DFT results

Aurivillius-phase SrBi₂Ta₂O₉ (space group Cmc2₁, no. 36), K at an interstitial site (Kᵢ) by r2SCAN → nearest-neighbour distance dNN of K (neighbour: O), charge +1 2.50 Å